Calculated properties

Compound & Space group & System & Functional & Result \\
\hline
CuSnO2 & P4mm & 2D sheet, 2L & PBE+D3(BJ) & avg. NN distance rNN 2.023 angstrom; z_max − z_min of the atomic positions 5.936 angstrom; average layer spacing d_avg 4.381 angstrom \\
palladium ditelluride (PdTe2) & Pa-3 & (0 0 1)-oriented surface, film 16.7 angstroms in thickness & GGA-PBE & avg. NN distance rNN 2.741 angstrom; distance between the top and bottom atomic planes of the slab 15.27 angstrom; shortest interatomic distance d_min 2.727 angstrom \\
wilkmanite (trinickel tetraselenide) & C2/m & (0 0 1)-oriented surface, film 10.5 angstroms in thickness & r2SCAN meta-GGA & avg. NN distance rNN 2.314 angstrom; distance between the top and bottom atomic planes of the slab 9.915 angstrom; shortest interatomic distance d_min 2.250 angstrom \\
MgSbSe3 & R-3 & 2D sheet, 2L & PBE+D3(BJ) & avg. NN distance rNN 2.561 angstrom; z_max − z_min of the atomic positions 10.39 angstrom; average layer spacing d_avg 6.768 angstrom \\
Li2LuBiS4 & C2/m & (010) surface, 9.6 Å film & GGA-PBEsol & avg. NN distance rNN 2.530 angstrom; distance between the top and bottom atomic planes of the slab 8.024 angstrom; shortest interatomic distance d_min 2.401 angstrom \\
Hf4CN & Cmmm & (1 0 0)-oriented surface, film 11.4 angstroms in thickness & GGA-PBE & avg. NN distance rNN 2.235 angstrom; distance between the top and bottom atomic planes of the slab 10.35 angstrom; shortest interatomic distance d_min 2.182 angstrom \\
SrAg2 & Imma & (110) surface, 10.3 Å film & GGA-PBE & avg. NN distance rNN 2.965 angstrom; distance between the top and bottom atomic planes of the slab 9.512 angstrom; shortest interatomic distance d_min 2.796 angstrom \\
InPdLi2 & F-43m & (1 1 0)-oriented surface, film 8.9 angstroms in thickness & GGA-PBEsol & avg. NN distance rNN 2.661 angstrom; distance between the top and bottom atomic planes of the slab 6.959 angstrom; shortest interatomic distance d_min 2.551 angstrom \\
orthorhombic palladium monosilicide & - & (0 1 0)-oriented surface, film 3.5 angstroms in thickness & GGA-PBEsol & avg. NN distance rNN 2.328 angstrom; distance between the top and bottom atomic planes of the slab 1.456 angstrom; shortest interatomic distance d_min 2.328 angstrom \\
ordered InP0.5Sb0.5 & R-3m & (11-20)-oriented surface, film 4.0 angstroms in thickness & GGA-PBE & avg. NN distance rNN 2.637 angstrom; distance between the top and bottom atomic planes of the slab 2.863 angstrom; shortest interatomic distance d_min 2.567 angstrom \\
AlNiMn & P63/mmc & (11-20)-oriented surface, film 8.3 angstroms in thickness & GGA-PBE & avg. NN distance rNN 2.446 angstrom; distance between the top and bottom atomic planes of the slab 6.472 angstrom; shortest interatomic distance d_min 2.352 angstrom \\
Cd3ZnCl8 & C2/m & sheet, 2 layers & PBE+D3(BJ) & avg. NN distance rNN 2.576 angstrom; z_max − z_min of the atomic positions 8.956 angstrom; average layer spacing d_avg 5.908 angstrom \\